[r2SCAN] TiV2Ga in Cmcm, #63: largest spin moment within a sphere = 0.62 μB